Simulation summary

VZrSr2O6 (space group P4/mmm) | PBEsol | heat of formation -3.07 eV atom⁻¹
MnZnO2 (space group P4mm) | rev-vdW-DF2 | heat of formation -1.21 eV atom⁻¹
CdSnO2 (space group P21/m) | MACE-MPA-0 (machine-learned potential) (remark: doubtful: it includes the strain energy of another functional's geometry) | heat of formation -1.23 eV atom⁻¹
WTeCrMoS12 (space group P4) | PBEsol | heat of formation -0.19 eV atom⁻¹
Ga2Tl2SeTe3 (space group Pma2) | revPBE (remark: doubtful: it includes the strain energy of another functional's geometry) | heat of formation -0.42 eV atom⁻¹
pyrargyrite (silver thioantimonite) | PBEsol | heat of formation -0.13 eV atom⁻¹ [measured: formation enthalpy -141 kJ/mol (298 K, EMF)]
SnSi2 (space group I4/mmm) | PBEsol (remark: doubtful: it includes the strain energy of another functional's geometry) | heat of formation 0.30 eV atom⁻¹
MoZrC (space group P31m) | PBEsol | heat of formation -0.46 eV atom⁻¹
AlB2N3 (space group Fmm2) | r2SCAN+rVV10 (remark: doubtful: it includes the strain energy of another functional's geometry) | heat of formation -1.10 eV atom⁻¹
Sn6SiO8 (space group P63mc) | SevenNet-l3i5 (machine-learned potential) | heat of formation -1.58 eV atom⁻¹
PdCoSi2 (space group P21) | MACE-MPA-0 (machine-learned potential) | heat of formation -0.45 eV atom⁻¹
CuAg5Sb2 (space group Pm) | PET-MAD-S 1.6 (machine-learned potential) | heat of formation 0.10 eV atom⁻¹